* FeGeLa2O6 in P-1: r2SCAN+U calculated dE_g^dir/d ln V 4.04 eV, normalized volume derivative of the magnetic moment, (V/M)(dM/dV) 0.01, bulk modulus B 163 GPa
* MoNb2Se2Te4 in R3m: HSE06 hybrid DFT max. abs. magnetic moment per Nb atom (within atomic spheres) 0.65 Bohr magnetons
* Al4Si2Sr3 in C2/m: r2SCAN meta-GGA reflectivity for light of wavelength 450 nm 43 %, reflectivity for light of wavelength 550 nm 43 %, reflectivity for light of wavelength 633 nm 41 %, reflectivity for light of wavelength 650 nm 40 %
* As2Cu3Na2Rb in R-3m: r2SCAN meta-GGA electron density-of-states effective mass 0.29 m₀, 300 K effective density of conduction-band states NC 3.9e+18 cm^-3, energy separation between the two lowest conduction bands 1.26 eV, mh* 0.50 m₀, hole DOS mass mdh 0.91 m₀, effective density of states for holes at T = 300 K 2.2e+19 cm^-3
* Ca2CuZn6 in P-3m1: r2SCAN meta-GGA shear elastic modulus 16.8 GPa, elastic modulus (E) 46.2 GPa, Poisson's ratio (μ) 0.38, mass per unit volume 5.53 g/cm³, bulk modulus B 62.9 GPa, elastic anisotropy index Aᵁ 11
* CrTi4Se8 in C2/m: r2SCAN meta-GGA elastic stiffness C44 48.1 GPa, elastic stiffness C55 30.7 GPa, elastic stiffness C66 31.1 GPa, elastic stiffness C15 0.7 GPa, elastic stiffness C25 -5.9 GPa, elastic stiffness C35 5.2 GPa
* AsCFeLiO7 in P1: HSE06 hybrid DFT calculated energy gap 1.4 eV
* Rb2NaNpCl6 in P21/c: r2SCAN+rVV10 shifted to the HSE06 gap lowest photon energy with direct absorption coefficient α_dir ≥ 1 μm⁻¹ 4.98 eV, calculated excess of the optical onset over the energy gap 1.16 eV, lowest photon energy with direct absorption coefficient α_dir ≥ 10 μm⁻¹ 5.05 eV, optical absorption coefficient for vertical transitions at a wavelength of 589 nm 0.00 per μm, photovoltaic efficiency limit of a 0.5 μm film from direct optical transitions 0.0 %